Calculated properties

Substitutional iron in diamond-cubic germanium (Fd$\bar{3}$m) (at the measured lattice, charge -2, spin 2, about D2d symmetry, nucleus: Ge with 4 Ge at 2.45 Å, 7.99 Å from the atom with the most spin, mean of 8 alike) was studied in DD-PBE0 on HSE06 geometries, where its integrated spin magnetization in the atom's Voronoi volume equals 0.008 electrons. The band of the bend of OH bonded to Si (the higher in wavenumber of 2 such; one mode per cell) at the reacting site before the step Hf-O-H* + SiMe3(NMe2) → Hf-O-SiMe3* + HNMe2 (earlier: HfCl4 binds at O-H and loses Cl as HCl, then H2O replaces the grafted group's Cl with OH, releasing HCl (three times)) on low-cristobalite SiO$_{2}$(101) (single-silanol coverage: 4.9 nm⁻²) (computational cell 1.6 nm² in area) was studied in DFT-PBEsol (remark: not checked against measurements), where its IR intensity per cell with the field normal to the surface equals 24 km/mol. the gas-phase dissociative electron attachment e⁻ + ZrCl3(dmae) → ZrCl3⁻ + dmae (dmae: 2-dimethylaminoethoxo) was studied in r2SCAN-D4//ωB97X-D3(BJ) (remark: not checked against measurements; a ground state's spin is unsure), where its thermochemical onset at 0 K equals 3.92 eV. Within ωB97M-V/SMD//B3LYP-D4, the aqueous cleavage of the Si-Si bond of SiF3-SiH2CH3 (a cluster model of carbon-doped silicon) by water (3 further explicit waters, in pure water, associative path) (remark: this method missed its lab check; a lower path may exist) is found to have an electronic part (gas phase) of the Gibbs activation barrier at 25 °C of 133.6 kJ mol⁻¹, an implicit-solvent correction to the activation free energy at 25 °C of -45.1 kJ mol⁻¹, a ΔZPE‡ at 25 °C of -6.8 kJ mol⁻¹, a thermal contribution to the activation enthalpy (excluding zero-point energy) at 25 °C of -1.6 kJ mol⁻¹ and a −TΔ‡S (25 °C) of 48.1 kJ mol⁻¹. the transition state for the gas-phase protolysis reaction SiBr$_{2}$I$_{2}$ + HI → SiBrI$_{3}$ + HBr (singlet pathway) was studied in ωB97X-D3(BJ), where its d(Si–Br) of the breaking bond equals 2.47 Å, its Si–Br Mayer BO (bond being broken) equals 0.70, its d(H–I) of the breaking bond equals 2.07 Å, its H–I Mayer BO (bond being broken) equals 0.31, its d(Si–I) of the forming bond equals 2.72 Å and its Si–I Mayer bond order (forming bond) equals 0.72. The reaction Ga(NMe2)* + Cl* + HNMe2(g) → Ga(NMe2)2* + HCl(g) at a top Ga atom (originally bonded to 3 N and 2 Cl) on GaN(0001), with three Cl for every four top Ga atoms (1.05 nm² cell) was studied in rev-vdW-DF2//r2SCAN+rVV10 (remark: not checked against measurements; a state may be metastable; the polar slab has an unscreened field), where its reaction energy for uptake of the ligand equals 2.15 eV. Within PBE0-D3(BJ) on r2SCAN+rVV10 geometries, one He atom in non-crystalline In$_{2}$O$_{3}$ (at one cell's bottleneck, in a ring of 4 In and 4 O atoms, centred 1.41 Å from the nearest atom of the undisturbed glass, closest contact He to In 2.17 Å) (remark: not checked against measurements; a learned potential made the glass; bonds of the glass change) is found to have an activation energy of permeability (peak of the lowest-barrier path across the glass, gas-phase reference) of 1.38 eV and an energy barrier for diffusion along the easiest path through the glass (highest point minus lowest-energy site) of 1.21 eV. Within PBEsol ΔSCF on r2SCAN+rVV10 geometries, a Cl atom (in Cl4W; bonded to W) of the adsorbed product of the step O-H* + WCl5 → O-WCl4* + HCl on hydroxylated monoclinic HfO2(-111), with 2.3 terminal OH and 2.3 bridging OH per nm² (coverage 0.76 per nm²) (remark: its lab check passed, but had no case like this; the product may have lower forms) is found to have a Cl 2p3/2 binding energy (referenced to the vacuum level of the adsorbate-free surface, calibrated to one measured line) of 203.49 eV.